Calculated properties

We ran DD-RSH-CAM on AsGa2In2O10Tl (No. 148) and found that its bandgap calculated with the DD-RSH-CAM functional is 3.62 eV.